According to DFT (r2SCAN), monoclinic Ta8W2Mo (space group C2/m, monoclinic) (remark: metallic, and in good metals electrons carry most of the heat) has a bulk over shear modulus of 2.86, a longitudinal sound speed of 4.45 km/s, a transverse sound speed of 2.17 km/s, a mean sound speed of 2.44 km/s, a Debye temperature of 281 K and a minimum lattice thermal conductivity of 0.73 W/(m K). At the DFT (r2SCAN) level, rhombohedral Ti3IrS6 (space group R-3, rhombohedral) (remark: metallic, and in good metals electrons carry most of the heat) shows a bulk over shear modulus of 1.45, a longitudinal sound speed of 5.99 km/s, a transverse sound speed of 3.59 km/s, a mean sound speed of 3.97 km/s, a Debye temperature of 458 K and a minimum lattice thermal conductivity of 1.1 W/(m K).